gas-phase reaction Rh(iPr-amd)3 + H2 → RhH(iPr-amd)2 + HiPr-amd, iPr-amd: N,N'-diisopropylacetamidinato
functional: r²SCAN-D4//PBE0-D3(BJ)
remark: not checked against measurements
ΔH(298 K) of reaction: 66.1 kJ/mol

oxygen-transfer redox reaction OsO4(g) + CO(g) → OsO3(g) + CO2(g)
functional: ωB97M-V//ωB97X-D3(BJ)
remark: this method missed its lab check on transition metals' reaction enthalpies
molar reaction enthalpy Δ_rH at T = 298 K: -143.3 kJ/mol
Gibbs free energy change for the reaction at 100 °C and 1 bar: -148.4 kJ/mol
Gibbs free energy change for the reaction at 200 °C and 1 bar: -149.5 kJ/mol
Gibbs free energy change for the reaction at 300 °C and 1 bar: -150.6 kJ/mol
Gibbs free energy change for the reaction at 400 °C and 1 bar: -151.6 kJ/mol

gas-phase reaction Se(OtBu)2 + H2O → Se(OH)(OtBu) + tBuOH
functional: r²SCAN-D4//PBE0-D3(BJ)
remark: not checked against measurements
ΔH(298 K) of reaction: 14.5 kJ/mol

gas-phase reaction Ru(EtCp)2 → Ru(cyclo[C(CH2)CHCHCHCH])(EtCp) + CH3
functional: ωB97M-V//PBE0-D3(BJ)
remark: not checked against measurements
enthalpy change for the reaction at 298 K: 342.2 kJ/mol

gas-phase reaction Zr(NMe2)3(OMe) → ZrH(NMe2)3 + HCHO
functional: ωB97M(2)//PBE0-D3(BJ)
remark: not checked against measurements
ΔH(298 K) of reaction: 250.3 kJ/mol

gas-phase reaction HfCp2Cl2 + HF → HfCpFCl2 + CpH
functional: PBE0-D3(BJ)
remark: not checked against measurements
ΔH(298 K) of reaction: -28.5 kJ/mol
reaction entropy at 298 K and 1 bar: 53 J/(mol K)

formation of MoH(OH)Cl4 from MoCl4 and H2O by gas-phase oxidative addition
functional: CCSD(T)//ωB97X-D3(BJ)
remark: the same calculation in ωB97M-V missed its lab check on transition metals' reaction enthalpies
molar reaction enthalpy Δ_rH at T = 298 K: 104.4 kJ/mol

gas-phase reaction SiH3(CF3) → SiH2 + CHF3
functional: PBE0-D3(BJ)
ΔH(298 K) of reaction: 209.3 kJ/mol
reaction entropy at 298 K and 1 bar: 154 J/(mol K)

gas-phase reaction Co(EtCp)2 → Co + [CH3][CH2][C]1[CH][CH][CH]([CH]2[CH][CH][CH][C]2[CH2][CH3])[CH]1
functional: rev-vdW-DF2//PBE0-D3(BJ)
remark: not checked against measurements; a ground state's spin is unsure
enthalpy change for the reaction at 298 K: 502.7 kJ/mol

gas-phase reaction Al(CH3CH(CH3)O)(N(CH3)2)2 → Al(CH3CH(CH3)O)(N(CH3)2) + N(CH3)2
functional: rev-vdW-DF2//PBE0-D3(BJ)
remark: not checked against measurements
enthalpy change for the reaction at 298 K: 351.8 kJ/mol

gas-phase reaction BH2OC(CH3)(CHC(CH3)(O)) → CH3C(O)CHCCH2 + BH2OH
functional: CCSD(T)//PBE0-D3(BJ)
remark: not checked against measurements
enthalpy change for the reaction at 298 K: 194.7 kJ/mol

gas-phase abstraction Si(CH3)3(N(CH3)2) + CH3 → Si(CH2)(CH3)2(N(CH3)2) + CH4
functional: CCSD(T)//ωB97X-D3(BJ)
molar reaction enthalpy Δ_rH at T = 298 K: -15.2 kJ/mol

ligand redistribution SiCl(CH3)3(g) + AlCl3(g) → SiCl2(CH3)2(g) + Al(CH3)Cl2(g)
functional: CCSD(T)//ωB97X-D3(BJ)
remark: not checked against measurements
molar reaction enthalpy Δ_rH at T = 298 K: 42.7 kJ/mol

gas-phase reaction SiH2(CH3)2 → SiH2CH3 + CH3
functional: RPBE//PBE0-D3(BJ)
remark: not checked against measurements
enthalpy change for the reaction at 298 K: 334.7 kJ/mol

gas-phase reaction Co(acac)(CO)2 + H2 → CoH(CO)2 + Hacac, acac: acetylacetonato
functional: CCSD(T)//PBE0-D3(BJ)
remark: not checked against measurements; a ground state's spin is unsure; a large T1 diagnostic
ΔH(298 K) of reaction: 188.9 kJ/mol

ligand redistribution TaI5(g) + Al(CH3)2Cl(g) → TaClI4(g) + Al(CH3)2I(g)
functional: r²SCAN-D4//ωB97X-D3(BJ)
remark: not checked against measurements
molar reaction enthalpy Δ_rH at T = 298 K: -6.0 kJ/mol